When BaCaPBr [R3m] is calculated with DFT-HSE06, the computed bandgap energy is 2.07 eV.
When ZnFe(PO₄)₂ [P2₁/m] is calculated with DFT-HSE06, the computed bandgap energy is 0.00 eV.
When hexagonal Mg₃BN₃ is calculated with DFT-HSE06, the computed bandgap energy is 2.53 eV.
We ran DFT-HSE06 on RuCd₂H₆ [Fm3̄m] and found that its computed bandgap energy is 3.92 eV.
When BaCu2GaS4 [I-42m] is calculated with DFT-HSE06, the computed bandgap energy is 0.00 eV.
We ran DFT-r2SCAN on ZrVSi [P4/nmm] and found that its computed bandgap energy is 0.00 eV.
We ran DFT-HSE06 on CeCoPa₂O₈ [P2/m] and found that its computed bandgap energy is 2.92 eV.
When CrNiSb₂ [P3̄m1] is calculated with DFT-r2SCAN, the computed bandgap energy is 0.00 eV.